otherwise clean Si(001)-2×1, reaction I* + H* → HI(g) (recombinative desorption) at neighbouring atoms of two dimers in one row (Si-I and Ge-H), 2.36 nm² cell
functional: r²SCAN+rVV10
remark: a state with two lone dangling bonds may have a lower, spin-polarized form
ZPVE correction to the reaction energy to the separated products: -0.10 eV

Si(100)-(2×1) with the dangling bond of each dimer atom saturated by H, band of the twist of CH2 bonded to C and N (one mode per cell) at the reacting site after the step Si-H* + Hf(NEtMe)4 → Si-NEtMe* + HfH(NEtMe)3, 1.2 nm² per periodic cell
functional: rev-vdW-DF2
remark: not checked against measurements; the product may have lower forms
IIR per cell (E ⊥ surface): 0.6 km/mol

N outdiffusion at Rh(211) (stepped surface), 1.4 nitrogen atoms per square nanometer, reaching the best surface site from the best buried site no deeper than 2.15 Å
functional: RPBE + harmonic transition-state theory on rescaled rev-vdW-DF2 geometries and vibrations
remark: the same calculation in rev-vdW-DF2 missed its lab check
log10 of the rate coefficient in 1/s at 200 °C: 11.0
log10 of the rate coefficient in 1/s at 300 °C: 11.3
log10 of the rate coefficient in 1/s at 400 °C: 11.6

amorphous SiO2 with 4.1 OH/nm², band of the O-H stretch of hydrogen-bonded OH bonded to Si (the higher in wavenumber of 2 such; one mode per cell) at the reacting site before the step O-H* + Si(nPr)(OMe)3 → O-Si(OMe)3* + C3H8, 1.5 nm² per periodic cell
functional: PBEsol
remark: not checked against measurements; one small patch, and a learned potential made the glass
IIR per cell (E ⊥ surface): 12 km/mol

the aqueous conversion of [Ti(C3H2O4)2(OH)2]²⁻ (octahedral, singlet, ligand bound by 4 carboxyl O) to [TiO(C3H2O4)2]²⁻ (square pyramidal, singlet, ligand bound by 4 carboxyl O), balanced by liquid water; ligand, in any protonation state: malonate
functional: ωB97M-V/SMD//B3LYP-D4 with no outer waters
remark: not checked against measurements
ΔG⦵ at 25 °C: 1.9 kJ mol⁻¹

Pd_3/ZnO(10-10) (wurtzite, bare surface), most stable isomer not lying flat on the surface
functional: r²SCAN+rVV10
shortest Pd-Pd internuclear distance in the cluster: 2.42 Å
minimum distance to surface O atoms: 2.16 Å
net Bader charge of the cluster: 0.09 e
net spin magnetization of the cluster by Hirshfeld partitioning: 0.0 Bohr magnetons
adhesion energy relative to the free cluster frozen in its supported geometry (positive = bound): 3.24 eV

non-crystalline In–Ga–Zn oxide with [In]:[Ga]:[Zn] = 3:1:1, In atom (bonded to 5 O and 1 H; to 5 O without the defect; 2.25 Å from the defect) at an O vacancy with one H 2.9 Å away (charge -1; as H on metal; the missing O was bonded to 2 In, 1 Ga and 1 Zn; the metals nearest to the vacant site are Ga at 1.4 Å, In at 2.0 Å, In at 2.2 Å, Zn at 2.4 Å and Ga at 3.2 Å)
functional: r2SCAN
remark: not checked against measurements; a learned potential made the glass; the structure isn't a minimum in HSE06; it may ionize in a larger cell; metals trap two of the electrons, and in HSE06 such forms are almost never as stable as charge +1; without the cell's charged background, about 0.2 eV higher per unit of positive charge; with the core hole its sign may differ
initial-state In 1s core-level binding energy shift relative to the In average in the defect-free film: -0.37 eV
initial-state chemical shift of the In 1s XPS binding energy from the same atom's defect-free value: -0.26 eV

non-crystalline In–Ga–Zn oxide with [In]:[Ga]:[Zn] = 1:1:4, O atom (bonded to 2 In and 2 Zn; 3.03 Å from the defect) at interstitial H (charge -1; as a hydroxyl; nearest metals Zn at 2.4 Å, Ga at 2.6 Å, Zn at 2.6 Å, Ga at 2.7 Å and Zn at 2.8 Å)
functional: LAK on r²SCAN geometries
remark: such values missed their lab check; a learned potential made the glass; the structure isn't a minimum in HSE06; it may ionize in a larger cell; metals trap two of the electrons, and in HSE06 such forms are almost never as stable as charge +1; includes a lasting rearrangement of the glass
electric quadrupole coupling constant C_Q of the O-17 nucleus: -2.18 MHz

nickel disilicide (NiSi2) (space group Fm-3m, no. 225), interstitial lithium diffusion
functional: PBEsol on r²SCAN geometries
remark: not checked against measurements
barrier to long-range 3D migration: 2.30 eV
formation energy of the highest transition state for Li migration, referenced to bulk Li: 2.80 eV

bixbyite lanthanum oxide, point defect Ar_i
functional: DD-RSH-CAM
remark: the carriers may be the host's own; a lower state may be missing; this method missed its lab check
lowest stable defect charge state: -1 e

Al on Ga's site with added H near the interface of amorphous SiO2 on β-Ga2O3(-201), depth 2.5 Å in β-Ga2O3 (from interface 1)
functional: TASK
remark: one site in one model; shallow levels aren't counted
stable charge across the gap of β-Ga2O3: 1 e

OH-terminated m-HfO2(-111) (terminal OH: 2.3 nm⁻², bridging OH: 2.3 nm⁻²), Ge atom (in Cl3Ge; bonded to 3 Cl, and to 3 O of the surface) of reacted GeCl4 (split into Cl3Ge (on Hf and O) and Cl (on Hf)), adsorption density 0.76 nm⁻²
functional: PBEsol ΔSCF on r²SCAN+rVV10 geometries
remark: its lab check passed, but had no case like this; a 3p hole stands in for the 3d one; other products may be lower
Ge 3d5/2 binding energy (referenced to the vacuum level of the adsorbate-free surface, calibrated to one measured line): 36.64 eV

CH3CH2CHC(ads) → CH3CHCHC(ads) + H(ads) on CoSi2(110) with mixed Co/Si termination
functional: RPBE//rev-vdW-DF2
activation energy from the adsorbed reactant: 1.25 eV

amorphous In-Zn mixed oxide with a molar In-to-Zn ratio of 5:1, Zn atom (bonded to 4 O; 2.97 Å from the defect) at an O vacancy holding two H (charge 0; as two H on metals; the missing O was bonded to 2 In and 1 Zn; nearest metals Zn at 2.0 Å, In at 2.2 Å, In at 2.5 Å, Zn at 2.7 Å and In at 3.5 Å)
functional: r2SCAN
remark: such values missed their lab check; a learned potential made the glass; includes a lasting rearrangement of the glass
⁶⁷Zn NQCC (C_Q): -20.5 MHz
quadrupolar asymmetry: 0.89

zero-bias junction of w-Al0.67Sc0.33N(0001) with Ti-terminated TiN(111) on both sides, 8 cation planes thick, ordered alloy with zigzag chains of the rarer cation, rock-salt TiN strained to fit the film, abrupt single-domain model, with Ru in place of the metal of the electrode's first plane at its top interface, polarized away from the top interface, planes counted from the interface that the polarization points away from
functional: r²SCAN+rVV10
remark: not checked against measurements; the electrode is strained by up to 5.6%; an electrode reconstructed
mean QTAIM charge of the cations in cation plane 7: 2.23 e
mean QTAIM charge of the cations in cation plane 8: 1.74 e

thermal ALD of Ni on Ni(111) from NiCp2, then O3, then H2, doses: 10 Pa for 2 s then 100 Pa for 10 s then 100 Pa for 10 s, with 5 s purges
functional: a mean-field microkinetic model on optB88-vdW//rev-vdW-DF2 (worse than guessing on published processes)
remark: this model missed its lab check; the model has no sink for the precursor's carbon, so any that stays limits growth; the window has gaps; near this end, the cycles swing, perhaps falsely, and their mean is taken
minimum temperature of the ALD window, scanned from 50 to 400 °C: 125 °C

4H-silicon carbide, H_i-V_Si complex, lowest-energy structure taken separately for each charge
functional: r2SCAN
remark: the spin is unsure; not checked against measurements
ε(0/-1) − Ev: 1.03 eV
pressure coefficient of ε(0/-1) − EV: -5 meV/GPa
pressure derivative of the (0/-1) level depth below the conduction-band minimum: 7 meV/GPa

RuSi (space group Pm-3m), Ni migration by the vacancy mechanism, on Si's site, paired with a vacancy of Si
functional: r2SCAN
QTAIM (Bader) net atomic charge of Ni at the saddle point: 0.18 e
local magnetic moment on Ni in the transition state: 0.95 Bohr magnetons
V_rel (saddle point): 0.5 Å^3
d_min(Ni-Ru) at the TS: 2.31 Å

tetragonal (P42/nmc) ZrO2 with Sr on 6.25% of the cation sites and compensating vacancies on 3.12% of the O sites, clamped to the polar phase's (111) plane at 0% biaxial strain, in its own lowest orientation, one quasi-random Zr30Sr2O62 cell
functional: HSE06 on r²SCAN+rVV10 geometries
remark: not checked against measurements
highest occupied state relative to that of the polar Pca2_1 film (anion alignment): -0.09 eV
conduction band minimum relative to that of the polar Pca21 film (aligned at the anions): 0.53 eV

amorphous In-Ga-Zn oxide (In:Ga:Zn = 5:1:6), O atom (bonded to 2 In and 1 Zn at 1.92 to 2.07 Å), defect-free, quenched sample 5
functional: LAK on r²SCAN geometries
remark: such values missed their lab check; a learned potential made the glass
electric quadrupole coupling constant C_Q of the O-17 nucleus: 3.51 MHz

the reaction Mo((CH3)3CN)2(N(CH3)2)2* → Mo((CH3)3CN)(N(CH3)2)2* + (CH3)3CN* on Mo(110) precovered with 14.3 Al per nm², 1.75 nm² cell
functional: r²SCAN+rVV10//rev-vdW-DF2
remark: the same calculation in rev-vdW-DF2 missed its lab check on clean surfaces' barriers; the saddle has no imaginary mode on a rigid slab
activation energy from the adsorbed reactant: 0.49 eV
apparent activation energy relative to the gas-phase reactant: -2.07 eV
ΔETS relative to the clean surface (gas-phase reference for both): 2.75 eV

reactant complex of the gas-phase ligand exchange NbH3Cp2 + Al(CH3)3 → NbH3(CH3)Cp + Al(CH3)2Cp, multiplicity = 1
functional: r²SCAN-D4//ωB97X-D3(BJ)
remark: not checked against measurements
relative enthalpy ΔH at 298 K (isolated reactants taken as zero): -68.3 kJ mol⁻¹

Ge(OH)3-OSiH3 + HF2⁻ reaction (aqueous, Ge-O cleavage, SiGe oxide cluster model), with 2 extra explicit water molecules and 1 M etchant, via an associative route
functional: PBE0-D3(BJ)/SMD//B3LYP-D4
remark: this method missed its lab check
Gibbs free energy of the reactant complex relative to the separated reactants at 25 °C: 1.2 kJ mol⁻¹
Gibbs free energy change at 25 °C from the separated reactants to transition state 1 (Ge-F bond-forming step): 23.4 kJ mol⁻¹
Gibbs energy of the addition intermediate at 25 °C measured from the isolated reactants: 12.5 kJ mol⁻¹
relative Gibbs energy of TS2 (Ge-O cleavage and H transfer, 25 °C, separated reactants = 0): 39.1 kJ mol⁻¹
Gibbs free energy of the product complex relative to the separated reactants at 25 °C: -3.1 kJ mol⁻¹

wurtzite-structured Ga0.67Sc0.33N(0001) thin film with hafnium (0001) top and bottom electrodes shorted together, single-domain film 8 cation planes thick, less abundant cation ordered in zigzag chains, hexagonal close-packed hafnium strained to match the film
functional: PBEsol on r²SCAN+rVV10 geometries
remark: not checked against measurements; an interface reacted; rough, as the potential in the film isn't linear
out-of-plane internal field E_int in the film (positive if parallel to the polarization): 2.1 MV/cm